Calculated properties

Formula & Case & Theory & Remark & Result \\
\hline
InGaZnO4 (amorphous, quench rate = 270 K/ps) & O atom (bonded to 1 In, 1 Ga and 1 Zn; 3.08 Å from the defect) at an O vacancy holding one H (charge +1; as H on metal; the missing O was bonded to 2 In and 1 Ga; nearest metals Ga at 1.9 Å, In at 2.3 Å, In at 2.6 Å, Zn at 2.8 Å and In at 3.1 Å) & r2SCAN & such values missed their lab check; a learned potential made the glass & NQCC C_Q for ¹⁷O 4.95 MHz; EFG tensor asymmetry 0.35 \\
amorphous In-Ga-Zn-O (In:Ga:Zn = 1:3:6) & O atom (bonded to 1 Ga and 2 Zn at 1.80 to 1.93 Å), defect-free quenched configuration #4 & LAK on r²SCAN geometries & such values missed their lab check; a learned potential made the glass & NQCC C_Q for ¹⁷O 4.68 MHz \\
amorphous In-Ga oxide (In:Ga = 1:5) & O atom (neighbours Ga at 1.86 Å (which has 4 O), Ga at 1.88 Å (4 O), Ga at 1.96 Å (3 O); 2.9 Å from the defect) at an O vacancy (charge 0; the missing O was bonded to 3 Ga; nearest metals Ga at 1.4 Å, Ga at 1.5 Å, Ga at 2.3 Å, Ga at 2.7 Å and Ga at 3.4 Å) & LAK on r²SCAN geometries & such values missed their lab check; a learned potential made the glass; includes a lasting rearrangement of the glass & NQCC C_Q for ¹⁷O 6.03 MHz; EFG tensor asymmetry 0.28 \\
amorphous In-Ga-Zn-O (In:Ga:Zn = 5:1:3) & O atom (bonded to 2 In and 2 Zn at 1.97 to 2.19 Å), defect-free quenched configuration #3 & r2SCAN & such values missed their lab check; a learned potential made the glass & NQCC C_Q for ¹⁷O 1.46 MHz; EFG tensor asymmetry 0.32 \\
amorphous In-Ga mixed oxide with a molar In-to-Ga ratio of 3:1 & O atom (bonded to 3 In and 1 Ga; 3.83 Å from the defect) at interstitial H (charge +1; as a hydroxyl; nearest metals In at 2.8 Å, Ga at 2.9 Å, In at 2.9 Å, In at 3.1 Å and In at 3.1 Å) & HSE06 on r²SCAN geometries & such values missed their lab check; a learned potential made the glass; includes a lasting rearrangement of the glass & NQCC C_Q for ¹⁷O -2.36 MHz \\
amorphous In-Ga-Zn-O (In:Ga:Zn = 1:3:2) & O atom (bonded to 1 Ga and 3 Zn at 1.87 to 2.43 Å), defect-free quenched configuration #7 & r2SCAN & such values missed their lab check; a learned potential made the glass & NQCC C_Q for ¹⁷O 2.93 MHz; EFG tensor asymmetry 0.12 \\
amorphous In-Ga-Zn-O (In:Ga:Zn = 2:1:1) & O atom (bonded to 3 In and 1 Zn at 2.01 to 2.21 Å), defect-free quenched configuration #7 & LAK on r²SCAN geometries & such values missed their lab check; a learned potential made the glass & NQCC C_Q for ¹⁷O -1.36 MHz \\
amorphous In-Ga-Zn-O (In:Ga:Zn = 2:1:2) & O atom (bonded to 1 In and 2 Zn; 3.01 Å from the defect) at an O vacancy holding one H (charge +1; as H on metal; the missing O was bonded to 2 In and 2 Zn; nearest metals In at 2.1 Å, In at 2.3 Å, Zn at 2.5 Å, Zn at 3.1 Å and In at 3.7 Å) & HSE06 on r²SCAN geometries & such values missed their lab check; a learned potential made the glass & NQCC C_Q for ¹⁷O 4.85 MHz \\